Calculated properties

According to ωB97M-V//r2SCAN+rVV10, the reaction La(C2H5)2* + Cl* + C2H6(g) → La(C2H5)3* + HCl(g) at a top La atom (originally bonded to 8 Cl) on LaCl3(10-10) (1.96 nm² cell) (remark: not checked against measurements) has a reaction energy of the ligand's uptake of 3.42 eV. At the PBEsol on HSE06 geometries level, an As dangling bond (backed by one As, one Ga and one In) with S in place of the As (charge 0; 1.3 Å into the In0.5Ga0.5As from the interface; nearest its centre are S at 0.0 Å, As at 2.4 Å and Ga at 2.5 Å) in a stack of As-terminated In₀.₅Ga₀.₅As(001) capped with Al₂O₃ (remark: atoms' shifts narrowly missed their lab check; one small model of the interface; the alloy is an ordered stand-in) shows an initial-state O 1s XPS shift produced by the defect at a single atomic site 4.0 Å from its center of -0.04 eV, an initial-state Ga 2p XPS shift produced by the defect at a single atomic site 4.1 Å from its center of 0.00 eV, a mean defect-induced chemical shift of the arsenic 3d binding energy (initial state, 2 atoms at 4.2 Å from the defect centre) of 0.00 eV, an initial-state Al 2p XPS shift produced by the defect at a single atomic site 4.2 Å from its center of -0.02 eV, an initial-state In 3d XPS shift produced by the defect at a single atomic site 4.2 Å from its center of -0.01 eV and a mean defect-induced chemical shift of the oxygen 1s binding energy (initial state, 2 atoms at 4.3 Å from the defect centre) of -0.06 eV. According to ωB97X-D3(BJ), a ligand-exchange intermediate for WOCl₄(g) + In(CH₃)₃(g) → WO(CH₃)Cl₃(g) + In(CH₃)₂Cl(g) (singlet, with both the old and the new bonds) has a relative entropy at 298 K and 1 bar (vs. separated reactants) of -188.6 J/(mol K) and a q_Hirshfeld (first reactant fragment) of 0.01 e. At the r²SCAN level, an O atom (bonded to 1 In and 3 Zn; 3.44 Å from the defect) at interstitial H (charge +1; as a hydroxyl; nearest metals Ga at 2.3 Å, Ga at 2.6 Å, In at 2.8 Å, Zn at 2.9 Å and In at 3.0 Å) in non-crystalline InGaZnO₄ formed by cooling at 3 kelvin per picosecond (remark: such values missed their lab check; a learned potential made the glass; includes a lasting rearrangement of the glass) shows a ¹⁷O C_Q of -2.24 MHz and an EFG asymmetry parameter η of 0.56. At the harmonic transition-state theory on r2SCAN+rVV10//rev-vdW-DF2 level, MoCl₄(ads) → MoCl₃(ads) + Cl(ads) on Mo₃Si(110) (Si termination, I precoverage 5.9 nm⁻²) (1.35 nm² cell) (remark: the same calculation in rev-vdW-DF2 missed its lab check on clean surfaces' barriers; may be too fast, as any rise to the separated fragments isn't counted) shows a log10 of the forward rate coefficient in s⁻¹ at 200 °C of 1.4, a log10 of the forward rate coefficient in s⁻¹ at 300 °C of 3.2, a log10 of the forward rate coefficient in s⁻¹ at 400 °C of 4.4 and a base-10 logarithm of the reaction probability per incident gas molecule at 300 °C, if not blocked by the layer of -10.3. According to r2SCAN+rVV10, SiMe3(NHSiMe3) adsorbed on bare GaAs(110) (coverage 0.74 per nm², intact) has an energy cost of deforming the surface to its adsorbed geometry of 0.45 eV, an adsorbate contribution to the deformation energy of 0.68 eV, an interaction energy between the deformed adsorbate and the deformed surface of -2.00 eV and a nonlocal correlation contribution to the adsorption energy (dispersion) of -0.66 eV. At the transition-state theory on r2SCAN+rVV10 with PBEsol's prefactor level, a single Pd adatom at an A step (with a square microfacet) of Rh(111) (remark: this method missed its lab check on barriers; the slab's magnetism may be an artefact) shows a downhill hop rate across the step edge, per path, 25 °C of 260 s⁻¹, a downhill hop rate across the step edge, per path, 100 °C of 24000 s⁻¹, a downhill hop rate across the step edge, per path, 250 °C of 4.3e+06 s⁻¹ and a downhill hop rate across the step edge, per path, 400 °C of 7.6e+07 s⁻¹. According to HSE06, Mg incorporated on the Si sublattice adjacent to Mg incorporated on the Si sublattice in low quartz (O₂Si) (in its lowest form at each charge) (remark: depends on the cell's size; not checked against measurements) has a pressure coefficient of the energy separation from the VBM up to the (0/-1) level of 92 meV/GPa and a ∂(E_CBM − ε(0/-1))/∂P of 13 meV/GPa. At the BEEF-vdW on rev-vdW-DF2 geometries level, an ordered monolayer of C6H6O (R-OH → RO* + ½ H2, R = phenyl) on clean Au(111) single-crystal surface (3.43 molecules per nm², 1 per cell) (remark: this kind of calculation missed its lab check; such changes were mostly too negative; without the herringbone reconstruction) shows a Φ_coated − Φ_uncoated of -0.28 eV. According to LAK on r2SCAN geometries, an O atom (bonded to 1 In, 1 Ga and 1 Zn; 3.25 Å from the defect) at an O vacancy holding two H (charge 0; as one H on metal and a hydroxyl; the missing O was bonded to 2 In and 1 Ga; nearest metals Ga at 1.9 Å, In at 2.3 Å, In at 2.5 Å, Zn at 3.2 Å and Zn at 3.8 Å) in a-In–Ga–Zn–O with cation ratio In:Ga:Zn = 5:1:6 (remark: such values missed their lab check; a learned potential made the glass; it may ionize in a larger cell) has a ¹⁷O C_Q of 3.50 MHz. According to r2SCAN+rVV10, rock-salt MgO with 1 B on Mg sites and 1 N on O sites in a 16-formula-unit supercell (lowest arrangement found, stress-free, space group Cm) (remark: not checked against measurements) has an O contribution to the valence band maximum of 0.51, a N contribution to the valence band maximum of 0.44, a Mg contribution to the valence band maximum of 0.05, a fractional contribution of oxygen to the conduction band edge of 0.46, a fractional contribution of magnesium to the conduction band edge of 0.41 and a fractional contribution of boron to the conduction band edge of 0.08. According to HSE06 on r2SCAN geometries, an O atom (bonded to 1 In and 2 Ga; 3.93 Å from the defect) at interstitial H (charge +1; as a hydroxyl; nearest metals Zn at 2.2 Å, Zn at 2.4 Å, Ga at 2.4 Å, In at 2.7 Å and Zn at 2.8 Å) in a-In–Ga–Zn–O with cation ratio In:Ga:Zn = 1:3:6 (remark: such values missed their lab check; a learned potential made the glass) has a ¹⁷O C_Q of 5.40 MHz. At the r²SCAN level, diffusion of interstitial Mn in hexagonal NbSi₂ (P6₂22, hexagonal) (remark: not checked against measurements) shows a migration barrier Em (∥ [001]) of 1.82 eV, a migration energy for three-dimensional diffusion of 1.93 eV and a solution energy at the highest saddle point, relative to bulk Mn of 4.00 eV. According to ωB97M-V/C-PCM//B3LYP-D4, the H₃PO₄-assisted aqueous reaction of H2O with the ring cluster SiF₂NH(SiH₂NH) (a model of silicon nitride) that breaks the Si–N bond of SiF₂-NH (3 further explicit waters, etchant at 1 mol/L, an alternative to the lowest path found, associative path) (remark: this method missed its lab check; ωB97M-V's Si-N barriers are far below those from measured etch rates) has a maximum Gibbs energy rise from the reactants or any minimum to a later transition state at 25 °C of 82.5 kJ/mol. According to RPBE on r2SCAN geometries, Bi dissolved in cubic AlMo₃ (Pm3̄n, cubic) (rich limits set by the pure elements or spontaneous vacancies, ignoring other compounds) (remark: the same calculation in r2SCAN missed its lab check; this route is in doubt) has an equilibrium activation energy for diffusion by the Mo vacancy mechanism, relative to its most stable site (Mo-rich limit) of 6.92 eV and a Q (V_Mo mechanism, equilibrium, Al-rich, from the most stable site) of 5.39 eV. According to transition-state theory with Eckart tunneling on PBE0-D3(BJ)//ωB97X-D3(BJ), the oxidative insertion of Ru(dmbd)(CO)₂ into PH₃ affording RuH(dmbd)(PH₂)(CO)₂ in the gas phase (dmbd: 2,3-dimethylbutadiene) (remark: the same calculation in ωB97M-V missed its lab check on rates; a lower saddle may exist; overstated, as the saddle lies below the reactants; may be far slower at low pressure; the pair may be trapped as a complex) has a log10 of the high-pressure-limit rate constant (cm³ molecule⁻¹ s⁻¹) at 100 °C of -9.4, a log10 of the high-pressure-limit rate constant (cm³ molecule⁻¹ s⁻¹) at 200 °C of -9.7, a log10 of the high-pressure-limit rate constant (cm³ molecule⁻¹ s⁻¹) at 300 °C of -10.2 and a log10 of the high-pressure-limit rate constant (cm³ molecule⁻¹ s⁻¹) at 400 °C of -10.7. According to HSE06-D3(BJ)//r2SCAN+rVV10, the etch step *Zn + *OH + HF(g) + HF(g) → *Zn-F + HF(g) + H2O(g) (HF turning OH into H2O, with a second HF as the proton's relay) on hydroxylated wurtzite ZnO(10-10), with 3.0 terminal OH, 3.0 bridging OH and 3.0 H2O per nm² (1.34 nm² cell) (remark: not checked against measurements; a barrierless path may exist; a higher saddle may lie on the way; the saddle covers only a later part of the step; the saddle covers only part of the step) has an activation energy of the reverse reaction starting from the adsorbed products of 0.27 eV. According to HSE06 ΔSCF, a Hf atom (bonded to 1 H at 2.02 Å and 7 O at 2.07 to 2.29 Å; bonded to the added H; 3.7 Å into the orthorhombic Hf0.5Zr0.5O2 from the interface) at interstitial H (charge -1; 4.2 Å into the orthorhombic Hf0.5Zr0.5O2 from the interface) in a stack of orthorhombic Hf₀.₅Zr₀.₅O₂(100) film on an amorphous SiO₂ substrate (remark: atoms' shifts narrowly missed their lab check; one small model of the interface; the alloy is an ordered stand-in; the frozen core made Hf's shifts 21% too large in test molecules) has a hafnium 4f binding-energy shift relative to the mean line inside defect-free orthorhombic Hf₀.₅Zr₀.₅O₂ of -0.34 eV. According to rev-vdW-DF2//r2SCAN+rVV10, the etch step *AlF + *N + HF(g) + HF(g) → *AlF-F + *N-H + HF(g) (HF splitting its H-F bond over AlF and N, with a second HF as the proton's relay) on AlN(0001) partially F-terminated (0.75 F per top Al) (at a site with one N that starts bonded to Al at 1.91, Al at 1.93, Al at 1.94 and Al at 1.95 Å, 1.00 nm² cell) (remark: not checked against measurements; other bonds change too; the polar slab has an unscreened field) has a ΔE_rxn with reactants and products at infinite separation of -1.23 eV. According to PBEsol on rescaled r2SCAN geometries, a suspended 1.2 nm diameter [21̄1̄0]-oriented nanowire of trigonal Al₃Pd₂ (P3̄m1, trigonal) (30 atoms per repeat, as Al18Pd12) has a N(EF) of 0.355 states/(eV atom). According to RPBE on rescaled r2SCAN geometries, the Ru_Cu + N_i defect complex in tetragonal Al₂Cu (I4/mcm, tetragonal) (θ phase structure, 96-site supercell, 3.84 Å apart, sharing 1 host neighbour, N beside 4 Al) (remark: not checked against measurements) has an E_bind (> 0 attractive, < 0 repulsive) of 0.099 eV. According to PW6B95-D3(BJ)//ωB97X-D3(BJ), TaHF₄ + H₂ → TaH₂F₃ + HF (gas-phase protonolysis) (remark: the same calculation in ωB97M-V missed its lab check on transition metals' reaction enthalpies) has a ΔrH(298 K) of 175.2 kJ/mol. According to r²SCAN, Rh on Hf's site in HfZrO4 (Pc) (net spin 2 μB at charge +1 and 1 μB at charge 0) (remark: the host also self-traps holes; such energies were too low in their lab check) has a vertical absorption energy for exciting a valence band electron to the defect at charge +1 of 1.48 eV. According to transition-state theory on RPBE with r2SCAN+rVV10's prefactor, a single Pt adatom on 3% biaxially tensile-strained Ta(110) (remark: not checked against measurements) has a site-to-site jump frequency per path along the easiest direction at 25 °C of 22 s⁻¹, a site-to-site jump frequency per path along the easiest direction at 100 °C of 3000 s⁻¹, a site-to-site jump frequency per path along the easiest direction at 250 °C of 840000 s⁻¹ and a site-to-site jump frequency per path along the easiest direction at 400 °C of 1.9e+07 s⁻¹.